DFT results

formula, space group, system, functional, remark, result, observed
Ir₃SeSTe₄, "Cm, #8", -, DFT-r2SCAN, -, volume 22 Å³ per atom, -
MnCo₅, "P4/mmm, #123", -, DFT-HSE06, -, density of states within about 0.2 eV of the Fermi level 0.288 states/eV per atom; spin polarisation near the Fermi level -30.96 %; largest spin moment on one atom 3.683 μB, -
ordered Al₀.₂₅In₀.₅Ga₀.₂₅N, "I4̄, #82", -, DFT-HSE06, -, calculated band gap 2.1 eV, -
Ta₄Nb₂TiC₇, "Cm, #8", "neutral antisite tantalum on the niobium sublattice (Ta_Nb) (site 2 of 2), 42-atom cell, μi = μi(pure element)", DFT-HSE06, doubtful: it includes the strain energy of another functional's geometry, formation energy -0.2 eV, -
Ga2AlPAs2, C2, "Pb substituting for Al, 1 in 6", SCAN, -, calculated widest gap near the Fermi level 0.731 eV; calculated gap between filled and empty levels 0.000 eV, -
Ba₃Au₂In₇, "C2/m, #12", "neutral barium vacancy (V_Ba) (16-fold site), 36-atom cell, μi = μi(pure element)", DFT-PBEsol, -, formation energy 2.2 eV, -
CsCl-type TmAu, "Pm3̄m, #221", -, HISS, -, calculated band gap 0.0 eV, -
InVO₄, -, "(001) slab, roughly 7 Å in thickness, outermost O sites occupied by Se", DFT-r2SCAN, -, work function 5.1 eV, -
ordered PtS₀.₂₅Se₁.₇₅, "P3m1, #156", -, r²SCAN+D3(BJ), -, lattice constant a 3.705 Å; lattice constant c 20.92 Å, -
Mo₂VSnS₈, "P3m1, #156", "neutral molybdenum vacancy (Vac_Mo) (site 1 of 2), 36-atom cell, μi = μi(pure element)", DFT-HSE06, doubtful: it includes the strain energy of another functional's geometry, formation energy 6.4 eV, -
rock salt BaO, -, "rubidium on the barium site (Rb_Ba), substitution level 1/27", DFT-PBEsol, -, calculated widest gap near the Fermi level 1.994 eV; calculated gap between filled and empty levels 0.000 eV, "undoped BaO (rocksalt, Fm-3m): band gap = 4.0 eV"
WSi4C5, R3m, -, GFN1-xTB (tight binding), -, density of states within about 0.4 eV of the Fermi level 0.156 states/eV per atom, -
Ga3P2As, R3, -, DD-RSH-CAM, -, calculated widest gap near the Fermi level 1.961 eV; calculated gap between filled and empty levels 1.961 eV, -
BiSb5Te9, P3m1, "neutral Te vacancy (site 1 of 9), 45-atom cell, from the pure elements", MACE-MPA-0+D3(BJ) (machine-learned potential), -, formation energy 1.4 eV, -
UCaO₄, "R3̄m, #166", "neutral calcium vacancy (V_Ca), 24-atom cell, μi = μi(pure element)", SevenNet-l3i5 (machine-learned potential), -, formation energy 9.2 eV, -
Sc₃Se₂S, "Immm, #71", -, MACE-MPA-0 (machine-learned potential), -, lowest optical phonon at the zone centre (negative if imaginary) 81.96 cm⁻¹, -
CaNiIn₂, -, "(001) slab, roughly 8 Å in thickness, outermost In sites occupied by Al", vdW-DF3-opt2, -, work function 4.1 eV, -
MgBeZn2Te4, Pm, -, DD-RSH-CAM, -, calculated band gap 3.0 eV, -
HfVSi₂O₇, "C2, #5", -, DFT-HSE06, -, calculated widest gap near the Fermi level 3.324 eV; calculated gap between filled and empty levels 3.324 eV; largest spin moment on one atom 2.672 μB, -
VIr3, Pm-3m, "Na substituting for V, 1 in 8", DFT-r2SCAN, -, lattice constant a 3.817 Å; mean distance from the doped site to its 12 nearest neighbours 2.759 Å; change in volume per atom 0.619 %, -
ordered MoSSe₀.₅Te₀.₅, "C2/m, #12", -, r²SCAN+D3(BJ), -, calculated smallest direct gap 1.400 eV, -
Ti₅WRu₄, "P4/mmm, #123", -, PET-OMAD-S (machine-learned potential), -, volume 14 Å³ per atom, -
MgPtPd₄, "Cmmm, #65", "(100) slab, thickness t = 7.8 Å", DFT-r2SCAN, -, calculated band gap 0.0 eV, -
ordered In₀.₁₂₅Ga₀.₁₂₅Al₀.₇₅N, "P3m1, #156", -, OFR2, doubtful: it includes the strain energy of another functional's geometry, formation energy -1.2 eV per atom, -
Sr₄As₂Te, "I4₁/amd, #141", "tin on the arsenic site (Sn_As), substitution level 1/8", DFT (LDA), doubtful: it includes the strain energy of another functional's geometry, substitution energy 2.3 eV, -
VWSi₄, "P4/mmm, #123", -, PET-MAD-S 1.6 (machine-learned potential), -, volume 13 Å³ per atom, -
Ta₂WN₃, "P3, #143", "titanium on the tungsten site (Ti_W), substitution level 1/6", r²SCAN+SOC, -, substitution energy -4.7 eV, -
ordered GaAs₀.₈Sb₀.₂, "I4̄, #82", "(100) slab, thickness t = 13.6 Å", DFT-HSE06, -, ionization energy 5.0 eV, -
W₄Mo₄Si₁₂GeC₁₉, "R3m, #160", -, vdW-DF3-opt2, -, density of states within about 0.4 eV of the Fermi level 0.384 states/eV per atom, -
MgScS2, R-3m, "(11-20) surface, 5.4 Å film", DFT-HSE06, -, work function 2.8 eV, -
AgScInAl, Pmmm, -, DFT-r2SCAN, -, lattice constant a 4.244 Å; lattice constant b 4.250 Å; lattice constant c 4.286 Å; density 6.328 g/cm³; mean distance to the nearest neighbour 3.003 Å; mean distance from In to its 12 nearest neighbours 3.012 Å, -
CuSn₂, "Pnma, #62", "(100) slab, thickness t = 10.7 Å", SG4, -, density of states within about 0.2 eV of the Fermi level 0.415 states/eV per atom, -